r2SCAN predicts that ScTc (space group Pm-3m) has a formation energy of -0.02 eV atom⁻¹.
PBE0 gives Rb2MgF6 (space group P2/m) a formation energy of -2.50 eV atom⁻¹.
r2SCAN predicts that ZrCo2NiB2 (space group Cmmm, #65) has a formation energy of -0.48 eV atom⁻¹.
r2SCAN predicts that RhOsS3 (space group R32, #155) has a formation energy of -0.42 eV atom⁻¹.
r2SCAN predicts that Ti7Ta2C6 (space group R-3) has a formation energy of -0.82 eV atom⁻¹.
r2SCAN+U predicts that YbCrTeO6 (space group P-42_1m, #113) has a formation energy of -2.21 eV atom⁻¹.
r2SCAN gives CaEu3S4 (space group Pm-3m, #221) a formation energy of -2.44 eV atom⁻¹.
r2SCAN gives Ba2Mg14Ru3 (space group R-3m) a formation energy of -0.03 eV atom⁻¹.
PBE predicts that MnPCl8 (space group I-4) has a formation energy of -0.79 eV atom⁻¹.
r2SCAN+rVV10 gives Rb2SbBrCl4 (space group C2, #5) a formation energy of -1.62 eV atom⁻¹.
r2SCAN+U gives KV3O5 (space group P-1, #2) a formation energy of -2.41 eV atom⁻¹.
r2SCAN gives CsAgCl2 (space group Pmmm) a formation energy of -1.42 eV atom⁻¹.
r2SCAN+rVV10 predicts that TlSb (space group P2_1/c, #14) has a formation energy of 0.03 eV atom⁻¹.
r2SCAN predicts that GdThN2 (space group I4_1/amd, #141) has a formation energy of -1.76 eV atom⁻¹.
r2SCAN+U+rVV10 predicts that K2NiPdCl6 (space group Fm-3m, #225) has a formation energy of -1.37 eV atom⁻¹.
r2SCAN+rVV10 gives Ag2SnSe3 (space group Cmc2_1, #36) a formation energy of -0.25 eV atom⁻¹.
PBE gives PrFeB4 (space group Cmmm, #65) a formation energy of -0.41 eV atom⁻¹.
r2SCAN+rVV10 predicts that CaP2O4F4 (space group C2/c, #15) has a formation energy of -2.91 eV atom⁻¹.
r2SCAN gives K2LiFeO4 (space group C2, #5) a formation energy of -1.67 eV atom⁻¹.
r2SCANh gives Na8Li3Au5O8 (space group Pm, #6) a formation energy of -1.21 eV atom⁻¹.
r2SCAN+rVV10 predicts that Rb2K7Cl11 (space group P2/m, #10) has a formation energy of -2.04 eV atom⁻¹.
r2SCAN+U gives MoO3 (space group Pm-3m) a formation energy of -1.79 eV atom⁻¹. Experiment gives MoO3 (orthorhombic, Pnma) a formation enthalpy of -745 kJ/mol (298 K).
r2SCAN predicts that Cr2NbWO8 (space group P2, #3) has a formation energy of -2.50 eV atom⁻¹.
r2SCAN+rVV10 predicts that BaAl2Po4 (space group P4/nbm, #125) has a formation energy of -0.79 eV atom⁻¹.
r2SCAN+rVV10 predicts that BeCN2 (space group Cm, #8) has a formation energy of -0.55 eV atom⁻¹.
PBE gives K2NaInAs2 (space group Ibam, #72) a formation energy of -0.50 eV atom⁻¹.
r2SCAN gives Cs2MnF5 (space group P4/mmm, #123) a formation energy of -3.04 eV atom⁻¹.
PBE predicts that BeSiN2 (space group P2_1/m, #11) has a formation energy of -0.79 eV atom⁻¹.
r2SCAN+U gives FeBrF2 (space group P4_2/mnm, #136) a formation energy of -1.91 eV atom⁻¹.
r2SCAN+rVV10 predicts that Ag3TaS4 (space group Pmn2_1, #31) has a formation energy of -0.54 eV atom⁻¹.
LDA predicts that Bi2O2(SO4) (space group C2/c, #15) has a formation energy of -1.70 eV atom⁻¹.
PBE predicts that TiCl3 (space group C2/m, #12) (treated as non-magnetic) has a formation energy of -1.64 eV atom⁻¹. Experimentally, TiCl3 (phase not stated) has a formation enthalpy of -172.3 kcal/mol, or -1.868 eV/atom (298 K, reduction equilibria).